We ran r2SCAN+rVV10 on the ligand transfer F* + NbCl5 → Cl* + NbFCl4, which hands Cl to a top Zr atom (originally bonded to 5 F and 3 O) on fluorinated monoclinic ZrO2(-111), with 18.0 F per nm² (1.33 nm² cell) (remark: other bonds change too; the product has a lower form; the starting site has a lower form; the surface is metastable, as it has a lower form) and found that its r(Cl–Zr) for the newly formed bond, product is 2.61 Å.